First-principles data

Formula	Space group	System	Theory	Cell volume per atom [Å3/atom]
cubic AlMoNiTa	F-43m	uniaxial strain ε = +0.75% along [001]	EAM (force field)	15.7